the reaction HCOOH* → HCOO* + H* on Mo(110) precovered with 1.7 PhEt per nm², 1.75 nm² cell, PhEt: ethylbenzene / r²SCAN+rVV10//rev-vdW-DF2 (remark: the same calculation in rev-vdW-DF2 missed its lab check on clean surfaces' barriers; the search may have missed a lower arrangement of the layer; any barrier to entering the layer is left out) / E<sub>TS</sub> relative to the gas-phase reactant -1.40 eV
splitting of chemisorbed SiCl<sub>4</sub> into adsorbed SiCl<sub>3</sub> and a chlorine adatom on Si-terminated C54-type TiSi<sub>2</sub>(111) / RPBE//rev-vdW-DF2 / E<sub>TS</sub> relative to the gas-phase reactant 1.13 eV
dissociation of adsorbed NH<sub>3</sub> into adsorbed NH<sub>2</sub> and H on the Ir(111) surface precovered with 1.2 MeCp ligands per nm², 1.61 nm² surface supercell / RPBE//rev-vdW-DF2 (remark: any barrier to entering the layer is left out) / E<sub>TS</sub> relative to the gas-phase reactant 0.79 eV
reaction Ru(C2H5)Cp(CO)2* → Ru(C2H4)Cp(CO)2* + H* on Ru(0001) precovered with 1.9 (Cp) per nm², 1.59 nm² surface supercell / RPBE//rev-vdW-DF2 / E<sub>TS</sub> relative to the gas-phase reactant 1.33 eV / transition-state energy relative to that on the clean surface, both referenced to the gas phase 0.68 eV
elementary step ZnCl<sub>2</sub>* → ZnCl* + Cl* on Zn-covered Rh(111) with 11.9 preadsorbed Zn atoms per nm², 1.01 nm² surface supercell / rev-vdW-DF2 (remark: this method missed its lab check on clean surfaces' barriers; the surface itself rearranges) / E<sub>TS</sub> relative to the gas-phase reactant -2.88 eV
reaction C6H6* → cyclo[CCHCHCHCHCH]* + H* on Si-terminated tetragonal MoSi2(112) / RPBE//rev-vdW-DF2 / E<sub>TS</sub> relative to the gas-phase reactant 1.11 eV